Relaxed structures from a DFT study of Gd on Ga's site in Ga3AlP4 (P-43m)

They can include metastable forms and reference structures, such as a clean host or a free molecule. Learned potentials proposed many of the starting structures, and made any amorphous part.

A periodic cell (Al6Ga17GdP24), relaxed in DD-RSH-CAM with forces of up to 0.19 eV/Å left:
48
Lattice="-5.4595 -5.4595 5.4595 -5.4595 5.4595 5.4595 -5.4595 0 -10.9189" pbc="T T T"
P -6.953 1.183 -6.674
Ga -8.146 -2.747 -5.482
Al -5.457 -0.06 -5.406
Ga -8.233 2.712 -5.436
P -9.435 -4.262 -4.233
P -6.816 -1.405 -4.05
P -4.08 1.344 -4.104
P -9.58 1.357 -4.074
P -12.277 4.094 -4.099
Gd -10.924 -2.683 -2.714
Ga -5.455 -2.726 -2.67
Ga -2.728 -0.018 -2.731
Ga -8.128 0.052 -2.728
Ga -10.917 2.736 -2.728
P -12.255 1.356 -1.384
P -6.776 1.402 -1.362
P -9.554 4.095 -1.361
P -4.093 -1.351 -1.336
P -9.385 -1.184 -1.184
Al -5.459 0.005 0.005
Ga -8.19 2.728 -0.005
Ga -8.136 -2.731 0.051
Al -10.907 0.057 0.054
P -12.251 -1.401 1.336
P -6.821 4.109 1.335
P -6.797 -1.347 1.4
P -4.085 1.347 1.352
P -9.561 1.411 1.405
Ga -10.889 -2.73 2.701
Ga -13.603 -0.058 2.723
Ga -2.774 -0.063 2.733
Ga -8.185 0.02 2.729
Ga -5.458 2.735 2.669
Ga -5.483 -2.732 2.757
P -6.834 -4.115 4.101
P -4.125 -1.402 4.123
P -9.574 -1.345 4.058
P -12.287 1.347 4.107
P -6.811 1.412 4.053
P -4.098 4.057 4.051
Ga -8.237 -2.731 5.405
Al -5.465 0.057 5.405
Al -5.457 5.404 5.409
Al -10.915 0.004 5.454
Ga -8.182 2.728 5.461
P -6.982 -1.188 6.643
P -9.594 1.401 6.82
Ga -8.243 0.05 8.185

A periodic cell (Al6Ga17GdP24, charge -1, net moment 1 μB), relaxed in DD-RSH-CAM with forces of up to 0.15 eV/Å left:
48
Lattice="-5.4595 -5.4595 5.4595 -5.4595 5.4595 5.4595 -5.4595 0 -10.9189" pbc="T T T"
P -9.574 -1.395 -6.792
P -6.955 1.178 -6.655
Ga -8.144 -2.756 -5.484
Al -5.451 -0.062 -5.398
Ga -8.238 2.705 -5.434
P -9.452 -4.246 -4.24
P -6.816 -1.413 -4.051
P -4.081 1.348 -4.101
P -9.582 1.351 -4.073
P -12.266 4.096 -4.098
Gd -10.932 -2.685 -2.694
Ga -5.454 -2.729 -2.668
Ga -8.131 0.044 -2.727
Ga -2.729 -0.021 -2.732
Ga -10.919 2.721 -2.727
P -12.254 1.346 -1.383
P -6.776 1.399 -1.362
P -9.563 4.096 -1.364
P -4.094 -1.348 -1.336
P -9.385 -1.185 -1.171
Al -5.457 0.003 0.006
Ga -8.193 2.734 -0.012
Ga -8.134 -2.732 0.05
Al -10.903 0.064 0.061
P -12.262 -1.389 1.331
P -4.082 1.348 1.35
P -6.822 4.111 1.336
P -6.789 -1.349 1.403
P -9.55 1.415 1.409
Ga -10.9 -2.722 2.692
Ga -2.766 -0.056 2.733
Ga -13.619 -0.043 2.717
Ga -8.184 0.01 2.729
Ga -5.458 2.735 2.667
Ga -5.472 -2.728 2.764
P -6.819 1.417 4.05
P -6.833 -4.114 4.096
P -9.583 -1.346 4.058
P -12.29 1.343 4.106
P -4.096 4.054 4.051
Ga -8.233 -2.73 5.402
Al -5.466 0.062 5.395
Al -5.46 5.406 5.401
Al -10.918 0.002 5.453
Ga -8.178 2.738 5.465
P -6.968 -1.197 6.63
P -9.592 1.398 6.817
Ga -8.235 0.039 8.174

A periodic cell (Al6Ga17GdP24, charge +2), relaxed in DD-RSH-CAM:
48
Lattice="-5.4595 -5.4595 5.4595 -5.4595 5.4595 5.4595 -5.4595 0 -10.9189" pbc="T T T"
P -7.038 1.003 -6.481
Ga -8.187 -2.762 -5.426
Ga -8.203 2.763 -5.37
Al -5.379 -0.151 -5.312
P -9.569 -4.126 -4.088
P -4.075 1.352 -4.084
P -12.221 4.077 -4.136
P -6.833 -1.452 -4.01
P -9.553 1.341 -4.049
Gd -11.516 -2.714 -2.776
Ga -8.176 -0.04 -2.689
Ga -2.707 -0.026 -2.742
Ga -10.92 2.742 -2.702
Ga -5.463 2.683 -2.736
P -14.953 -1.399 -1.406
P -9.589 -1.38 -1.362
P -4.082 -1.359 -1.368
P -9.537 4.072 -1.354
P -6.806 1.343 -1.35
P -12.257 1.353 -1.349
Ga -8.208 -2.735 -0.019
Al -16.303 -0.018 -0.027
Al -10.873 0.004 0.013
Al -5.434 -0.014 -0.01
Ga -8.168 2.709 -0.003
P -6.825 -1.356 1.326
P -6.807 4.091 1.342
P -12.247 -1.349 1.386
P -9.549 1.377 1.37
P -4.047 1.361 1.352
Ga -5.5 -2.72 2.687
Ga -2.735 -0.103 2.668
Ga -13.654 -0.001 2.742
Ga -8.172 0.004 2.685
Ga -5.425 2.75 2.67
Ga -10.907 2.678 2.788
P -9.572 -1.33 4.044
P -6.82 1.416 4.017
P -6.772 -4.133 4.072
P -4.089 -1.42 4.086
P -12.296 1.335 4.122
Ga -8.22 -2.789 5.328
Al -5.345 0.123 5.314
Ga -8.161 2.746 5.431
Al -10.924 -0.003 5.451
P -7.097 -0.971 6.395
P -9.58 1.415 6.771
Ga -8.242 0.119 8.196

A periodic cell (Al6Ga17GdP24, charge -2), relaxed in DD-RSH-CAM with forces of up to 0.14 eV/Å left:
48
Lattice="-5.4595 -5.4595 5.4595 -5.4595 5.4595 5.4595 -5.4595 0 -10.9189" pbc="T T T"
P -9.56 -1.391 -6.795
P -6.961 1.171 -6.63
Ga -8.139 -2.763 -5.489
Al -5.445 -0.068 -5.392
Ga -8.247 2.702 -5.43
P -9.481 -4.216 -4.248
P -9.587 1.348 -4.067
P -4.082 1.353 -4.101
P -12.259 4.095 -4.098
P -6.811 -1.424 -4.05
Gd -10.942 -2.688 -2.652
Ga -5.453 -2.736 -2.661
Ga -8.137 0.032 -2.727
Ga -2.73 -0.021 -2.734
Ga -10.921 2.712 -2.723
P -12.254 1.336 -1.385
P -6.781 1.398 -1.364
P -9.564 4.097 -1.367
P -4.097 -1.341 -1.335
P -9.382 -1.181 -1.149
Al -5.459 0.004 0.006
Ga -8.197 2.738 -0.014
Ga -8.129 -2.735 0.051
Al -10.905 0.071 0.071
P -12.278 -1.378 1.33
P -4.08 1.349 1.346
P -6.823 4.117 1.335
P -6.782 -1.348 1.407
P -9.544 1.419 1.413
Ga -10.911 -2.716 2.683
Ga -13.644 -0.018 2.706
Ga -8.182 0.005 2.729
Ga -2.757 -0.048 2.728
Ga -5.46 2.737 2.662
Ga -5.46 -2.724 2.767
P -6.821 1.421 4.049
P -4.096 4.052 4.05
P -6.83 -4.112 4.089
P -9.59 -1.345 4.054
P -12.293 1.334 4.107
Ga -8.231 -2.729 5.394
Al -5.459 0.064 5.385
Al -5.464 5.407 5.392
Al -10.914 0.001 5.454
Ga -8.175 2.748 5.462
P -6.943 -1.219 6.614
P -9.582 1.394 6.817
Ga -8.218 0.017 8.159
